Simulation summary

When Al incorporated on the Pb sublattice (site 2 of 2) in Pb₃Sn₂HgSe₆ (P-1, No. 2) (1 out of 9) is calculated with PET-OMAD-S (machine-learned potential), the ΔE_sub is -0.30 eV.
When Cs₂KCr₃Te₆ (C2/m, No. 12) is calculated with r2SCAN, the volume is 32.1 Å3/atom.
We ran AM05 on Ba incorporated on the Sr sublattice in SrAuAg (Pnma, No. 62) (1 out of 8) (remark: doubtful: it includes the strain energy of another functional's geometry) and found that its ΔE_sub is 0.13 eV.
We ran PBEsol on the (100) surface plane of In₅Sn₆ (C2/m, No. 12) (d_slab = 9.1 Å) and found that its surface formation energy is 0.47 J/m^2.
We ran PET-OMat-S (machine-learned potential) on the (001) surface plane of Pt₂Cu (Cmcm, No. 63) (d_slab = 9.7 Å) and found that its surface formation energy is 1.88 J/m^2.
When the (001) surface plane of rock salt thorium monocarbide (Fm-3m, No. 225) (d_slab = 5.3 Å) is calculated with HSE06, the N(E) within ~0.2 eV of EF is 0.176 states/eV per atom.
When Mg₆SnO₈ (Fm-3m, No. 225) is calculated with HSE06, the formation energy is -2.52 eV atom⁻¹.
We ran SevenNet-0 (machine-learned potential) on KMnF₆ (R-3m, No. 166) and found that its volume is 14.9 Å3/atom.